DFT results

tetragonal HfSi<sub>3</sub>C<sub>4</sub> in P-4m2 was studied in r²SCAN (remark: without LO-TO splitting), where its highest optical phonon frequency at Γ equals 865 cm-1.
cubic GaMgNiRu in F-43m was studied in r²SCAN, where its D(E) averaged from about 0.2 eV below to about 0.2 eV above E<sub>F</sub> equals 0.376 states/eV per atom, its average band velocity magnitude at E<sub>F</sub> equals 5.956 10⁵ m/s, its direction-averaged Drude plasma frequency equals 5.355 eV and its ρ<sub>0λ</sub> averaged over transport directions equals 11.07 10⁻¹⁶ Ω m².